First-principles data

According to DFT (PBEsol), cubic Cs$_{2}$OsZnC$_{6}$N$_{6}$ (space group Fm$\bar{3}$m) has an onset of strong absorption (10 per μm) of 4.425 eV, a reflectance at 589 nm of 10.70 %, a refractive index at 589 nm of 1.972, an extinction coefficient at 589 nm of 0.000, a refractive index at 193 nm of 1.801 and an extinction coefficient at 193 nm of 0.337.